Q: What does PBEsol give for titanium replacing tin in delta-AuSn (P6<sub>3</sub>/mmc, no. 194) (25% Ti)?
A: The density of states within about 0.4 eV of the Fermi level is 0.590 states/eV per atom.

Q: What does r2SCAN give for gallium replacing germanium in SrMg<sub>2</sub>Zn<sub>2</sub>Ge<sub>2</sub> (R-3m, no. 166) (1 in 8)?
A: The density of states within about 0.4 eV of the Fermi level is 0.222 states/eV per atom.